Computed values

At the HSE06 level, La3PbN2 (I4/mmm, No. 139) shows a theoretical bandgap energy of 0.0 eV.
At the MACE-MPA-0 (machine-learned potential) level, BaSnCuSe3 (P21/m) shows a bulk modulus of 32 GPa.